Simulation summary

Au (Fm-3m), Ir on a lattice site by r²SCAN => Bader charge of Ir 0.01 e, magnetic moment of Ir 0 μB, relaxation volume -3.4 Å³, shortest Ir-Au distance 2.88 Å